DFT results

DFT-r2SCAN gives Ag2BeSnS4 (space group I-42m) an Ag-projected ⟨ω_ph⟩ of 67 cm^-1, a Be-projected ⟨ω_ph⟩ of 444 cm^-1, a Sn-projected ⟨ω_ph⟩ of 142 cm^-1 and a S-projected ⟨ω_ph⟩ of 254 cm^-1.

r2SCAN + spin-orbit coupling predicts that electron transport in γ-Zn₃(PO₄)₂ (space group P2₁/c, monoclinic) has a Seebeck coefficient S at T = 600 K and doping concentration 1e+18 cm⁻³ of -479 μV K⁻¹, a Seebeck coefficient S at T = 600 K and doping concentration 1e+19 cm⁻³ of -284 μV K⁻¹ and a Seebeck coefficient S at T = 600 K and doping concentration 1e+20 cm⁻³ of -113 μV K⁻¹.